DFT results

[PBEsol] Cs3Au2Cl [Immm] (remark: without LO-TO splitting): highest-frequency Γ mode without LO–TO splitting = 109 cm⁻¹
[PBEsol] Ir5Pt [Cmmm] (remark: without LO-TO splitting): highest-frequency Γ mode without LO–TO splitting = 199 cm⁻¹
[PBEsol] BaSrAu4Ag2Zn4 [C2/m] (remark: without LO-TO splitting): highest-frequency Γ mode without LO–TO splitting = 183 cm⁻¹
[r2SCAN] MgZn3TeSe3 [Pm], at the lattice parameters of CdZn3TeSe3 (remark: without LO-TO splitting): highest-frequency Γ mode without LO–TO splitting = 295 cm⁻¹
[HSE06] Ti2ZnAl [P4/mmm] (remark: without LO-TO splitting): highest-frequency Γ mode without LO–TO splitting = 307 cm⁻¹
[PET-OMat-S (machine-learned potential)] Pb3SnSe4 [P4/mmm] (remark: without LO-TO splitting): highest-frequency Γ mode without LO–TO splitting = 135 cm⁻¹
[PBEsol] α-bismuth, -1.6% biaxial strain parallel to (11-20) (remark: without LO-TO splitting): highest-frequency Γ mode without LO–TO splitting = 95 cm⁻¹; vs expt.: unstrained Bi (A7, R-3m): highest zone-centre phonon = 2.9 THz (A1g mode, pump-probe coherent phonon)
[r2SCAN] ZnHgSn2O6 [R3], at the lattice parameters of ZnHgPb2O6 (remark: without LO-TO splitting): highest-frequency Γ mode without LO–TO splitting = 591 cm⁻¹
[r2SCAN] Tl2BaSn2Te4 [C2/m], uniaxial strain ε = +3% along [010] (remark: without LO-TO splitting): highest-frequency Γ mode without LO–TO splitting = 149 cm⁻¹
[SevenNet-0 (machine-learned potential)] Nb3Mo3Ge2Si [P-62m] (remark: without LO-TO splitting): highest-frequency Γ mode without LO–TO splitting = 370 cm⁻¹
[HISS] Na2NiZnO4 [P2/m] (remark: without LO-TO splitting): highest-frequency Γ mode without LO–TO splitting = 628 cm⁻¹
[WC] AuNiO2 [R-3m] (remark: without LO-TO splitting): highest-frequency Γ mode without LO–TO splitting = 582 cm⁻¹
[PBEsol] Be2SSe [I-42d] (remark: without LO-TO splitting): highest-frequency Γ mode without LO–TO splitting = 636 cm⁻¹
[r2SCAN] CaLaIr [P3m1], at the lattice parameters of SrLaIr (remark: without LO-TO splitting): highest-frequency Γ mode without LO–TO splitting = 165 cm⁻¹
[PET-OMAD-S+D3(BJ) (machine-learned potential)] CuInBr4 [I-4] (remark: without LO-TO splitting): highest-frequency Γ mode without LO–TO splitting = 221 cm⁻¹
[HSE06] BeHgZnS3 [Imm2] (remark: without LO-TO splitting): highest-frequency Γ mode without LO–TO splitting = 546 cm⁻¹
[PBEsol] Sc2Zn3Ge [R-3m] (remark: without LO-TO splitting): highest-frequency Γ mode without LO–TO splitting = 285 cm⁻¹
[vdW-DF2] KBeAs [P-6m2], at the lattice parameters of KBeP (remark: without LO-TO splitting): highest-frequency Γ mode without LO–TO splitting = 603 cm⁻¹
[HSE06] HfFe5 [F-43m] (remark: without LO-TO splitting): highest-frequency Γ mode without LO–TO splitting = 386 cm⁻¹
[rev-vdW-DF2] PbSnSSe [R3m], pressurized to 2 GPa (remark: without LO-TO splitting): highest-frequency Γ mode without LO–TO splitting = 227 cm⁻¹
[PBEsol] Li5NBr2 [Immm], pressurized to 8 GPa (remark: without LO-TO splitting): highest-frequency Γ mode without LO–TO splitting = 788 cm⁻¹
[optB88-vdW] Hf2RuAu [Fm-3m] (remark: without LO-TO splitting): highest-frequency Γ mode without LO–TO splitting = 125 cm⁻¹
[r2SCAN] BeCu2BrCl3 [Cm], -2.4% biaxial strain in the (010) plane, other dimensions held (remark: without LO-TO splitting): highest-frequency Γ mode without LO–TO splitting = 553 cm⁻¹
[r2SCAN] BaTiF6 [R-3m] (remark: without LO-TO splitting): highest-frequency Γ mode without LO–TO splitting = 618 cm⁻¹
[GFN1-xTB (tight binding)] InGa3P3As [R3m] (remark: without LO-TO splitting): highest-frequency Γ mode without LO–TO splitting = 345 cm⁻¹
[HSE06] Zn2SnS4 [I-4], at the lattice parameters of Zn2SnSe4 (remark: without LO-TO splitting): highest-frequency Γ mode without LO–TO splitting = 325 cm⁻¹
[SevenNet-0 (machine-learned potential)] Sr3ZnN [Pm-3m] (remark: without LO-TO splitting): highest-frequency Γ mode without LO–TO splitting = 217 cm⁻¹
[r2SCAN] La5YAu4Zn2 [I4mm] (remark: without LO-TO splitting): highest-frequency Γ mode without LO–TO splitting = 144 cm⁻¹
[r2SCAN] Tl2NiBr5 [I4mm] (remark: without LO-TO splitting): highest-frequency Γ mode without LO–TO splitting = 275 cm⁻¹
[r2SCAN] Pd3AgCu2 [P-3m1], +1.2% shear strain between [11-20] and [0001] (remark: without LO-TO splitting): highest-frequency Γ mode without LO–TO splitting = 245 cm⁻¹
[SevenNet-l3i5 (machine-learned potential)] Ba2NaAuO4 [P4/mmm] (remark: without LO-TO splitting): highest-frequency Γ mode without LO–TO splitting = 556 cm⁻¹
[PBEsol] V2Os [P-3m1], at the lattice parameters of Nb2Os (remark: without LO-TO splitting): highest-frequency Γ mode without LO–TO splitting = 210 cm⁻¹